Crystal & Case & Theory & Remark & Result \\
\hline
HfO$_{2}$ (Pca2₁) & (101) film, +2% biaxial strain, lowest-barrier unconstrained switching path found, 32 f.u. & DFT-LDA & not checked against measurements & switching barrier 52.7 meV per formula unit \\
wurtzite Al$_{0.83}$Sc$_{0.17}$N with charge-compensating vacancies on 2.08% of cation sites and 2.08% of N sites & stress-free, one Al$_{39}$Sc$_{8}$N$_{47}$ SQS, most favourable unconstrained ferroelectric reversal path identified in a cell of 48 f.u. & HSE06 on r2SCAN+rVV10 geometries & not checked against measurements & switching barrier 62.4 meV per formula unit \\
Y-doped wurtzite AlN with Y on 33.3% of cation sites & stress-free, one Al$_{32}$Y$_{16}$N$_{48}$ SQS, most favourable unconstrained ferroelectric reversal path identified in a cell of 48 f.u. & DFT (PBEsol) & not checked against measurements & switching barrier 29.4 meV per formula unit \\
Pca2₁ Hf$_{0.5}$Zr$_{0.5}$O$_{2}$ with 3.12% Ca on cation sites, compensated by vacancies on 1.56% of O sites & Zr$_{16}$Hf$_{15}$CaO$_{63}$ SQS (one configuration), (111) film strained biaxially by +1%, collective polarization reversal, anions crossing the cation planes, Pbcm-mediated & r2SCAN+rVV10 & not checked against measurements & switching barrier 154.8 meV per formula unit; energy of the reversed state relative to the start, with the dopants left in place 0.2 meV per formula unit; spontaneous polarization (half the charge switched along c) 67.4 μC/cm²; spontaneous polarization (normal to the film) 38.8 μC/cm² \\
Ga-doped wurtzite Al$_{0.75}$Sc$_{0.25}$N with Ga on 8.33% of cation sites & biaxially strained (+2%) (0001) film, single Al$_{32}$Sc$_{12}$Ga$_{4}$N$_{48}$ SQS, coherent polarization reversal through the layered hexagonal phase & DFT-LDA & not checked against measurements & switching barrier 140.7 meV per formula unit; energy of the reversed state relative to the start, with the dopants left in place 4.1 meV per formula unit \\
polar orthorhombic (Pca21) Hf0.5Zr0.5O2 with Fe on 18.8% of the cation sites and compensating vacancies on 4.69% of the O sites & stress-free, one quasi-random Hf13Zr13Fe6O61 cell, uniform polarization reversal with the polar and spacer layers swapping roles & HSE06 on r2SCAN+rVV10 geometries & not checked against measurements; includes an atom's hop to another site; an electronic state is unsure & switching barrier 49.8 meV per formula unit \\
Pca2₁ Hf$_{0.5}$Zr$_{0.5}$O$_{2}$ with 3.12% Mg on cation sites, compensated by vacancies on 1.56% of O sites & (001) film under -3% biaxial strain, one quasirandom Zr$_{16}$Hf$_{15}$MgO$_{63}$ supercell, lowest of the unconstrained polarization-reversal paths found, 32 f.u. reversed & DFT (PBEsol) & not checked against measurements; the path passes a structure below both polar states & switching barrier 25.3 meV per formula unit \\
magnesium- and tantalum-codoped wurtzite AlN, with 25% and 12.5% of cation sites occupied, respectively & biaxially strained (+2%) (0001) film, single Al$_{30}$Mg$_{12}$Ta$_{6}$N$_{48}$ SQS, coherent polarization reversal through the layered hexagonal phase & r2SCAN+rVV10 & not checked against measurements & switching barrier 102.7 meV per formula unit; energy of the reversed state relative to the start, with the dopants left in place -0.8 meV per formula unit; spontaneous polarization (half the charge switched along c) 110.1 μC/cm² \\